Crystal & Space group & Theory & min. optical phonon freq. at Γ (imag. as negative) [cm⁻¹] \\
\hline
PtNiSi & I-4m2 & DFT (PBE) & 194.7 \\
ordered Sb2Se0.5Te2.5 & Cm & MACE-MPA-0 (machine-learned potential) & 35.49 \\